Simulation summary

formula  space group  case  theory  remark  result
As1 C1 Ta2  R3m, #160  -  r2SCAN meta-GGA  -  volume 14 Å³ per atom
B2 P1 Sb1  R3m, #160  -  HSE06 hybrid DFT  -  calculated band gap 1.0 eV
Sb2 Sc3 Zr1  P-4m2, #115  -  DFT-LDA  -  density of states within about 0.2 eV of the Fermi level 0.876 states/eV per atom
Al1 Nb1 Ru3 Ti1  Amm2, #38  -  DFT-LDA  -  density of states within about 0.2 eV of the Fermi level 0.216 states/eV per atom
Rh2 Ru1 Zn1  Cmmm, #65  -  MACE-MPA-0 (machine-learned potential)  -  shear modulus (Hill average) 97.06 GPa; Young's modulus (Hill average) 254.7 GPa; Poisson's ratio (Hill average) 0.312; longitudinal speed of sound in a polycrystal 5.690 km/s; transverse speed of sound in a polycrystal 2.975 km/s; elastic Debye temperature 410.2 K
Br1 Cl1 H2 K4  P2/m, #10  pressure: 6 GPa  r2SCAN meta-GGA  -  volume 22 Å³ per atom
Co1 Cr1 Fe1 Si1  F-43m, #216  -  PBEsol+SOC  -  density of states within about 0.2 eV of the Fermi level 0.737 states/eV per atom; largest spin moment on one atom 1.583 μB; largest orbital moment on one atom, in size 0.027 μB
Pd2NiGa  P4/mmm  -  PBEsol+SOC  -  density of states within about 0.2 eV of the Fermi level 0.902 states/eV per atom; largest spin moment on one atom 0.379 μB; largest orbital moment on one atom, in size 0.039 μB
Ga1 In1 Sb2  P3m1, #156  -  HSE06 hybrid DFT  without LO-TO splitting  highest zone-center phonon 210 cm⁻¹
Mn1 V1 Zn1  I4mm, #107  -  DFT-LDA  -  density of states within about 0.2 eV of the Fermi level 0.619 states/eV per atom; mean Fermi velocity 1.429 10⁵ m/s
Mo4 S1 Te7  P3m1, #156  under uniaxial strain of -1% in the [0001] direction  DFT-LDA  -  energy relative to the unstrained cell 0.555 meV/atom; uniaxial stress, positive in tension -0.600 GPa
Y2Ir2Ag  Immm  -  DFT (PBEsol)  without LO-TO splitting  highest zone-center phonon 204 cm⁻¹
Cd1 Mg1 Te5 Zn3  R3m, #160  -  SevenNet-0 (machine-learned potential)  -  lowest optical phonon at the zone centre (negative if imaginary) 21.97 cm⁻¹
Cd2 Mg2 S3 Se1  Pmm2, #25  pressure: 1 GPa  r2SCAN meta-GGA  -  static dielectric constant 8
Ag5 Mg1 Sr1  I-4m2, #119  -  optB88-vdW  doubtful: it includes the strain energy of another functional's geometry  formation energy -0.2 eV per atom
Ni2B  I4/mcm  +1.2% uniaxial strain along [001]  DFT (PBEsol)  without LO-TO splitting  highest zone-center phonon 500 cm⁻¹